Computed values

We ran r2SCAN+rVV10 on mercury tin selenide (HgSnSe) [#156] (remark: may be too low, without LO-TO splitting) and found that its highest lattice vibrational frequency is 168 cm^-1.

We ran r2SCAN on barium rhodium ruthenium oxide (Ba₃Rh₂RuO₉) [#160] (remark: has imaginary modes; may be too low, without LO-TO splitting) and found that its highest lattice vibrational frequency is 686 cm^-1.

We ran r2SCAN+rVV10 on rubidium strontium chloride (RbSrCl₃) [#62] and found that its highest lattice vibrational frequency is 262 cm^-1, its maximum ωLO(Γ) is 262 cm^-1, its centroid of the phonon DOS is 116 cm^-1, its θD (from mean phonon frequency) is 222 K, its largest frequency gap in the phonon band structure is 14 cm^-1 and its energy of zero-point lattice vibrations is 21.5 meV/atom.

We ran r2SCAN+U on scandium aluminum vanadium oxide (ScAlV₂O₆) [#1] and found that its highest lattice vibrational frequency is 718 cm^-1, its maximum ωLO(Γ) is 718 cm^-1, its centroid of the phonon DOS is 403 cm^-1, its θD (from mean phonon frequency) is 774 K, its largest frequency gap in the phonon band structure is 0 cm^-1 and its energy of zero-point lattice vibrations is 75.0 meV/atom.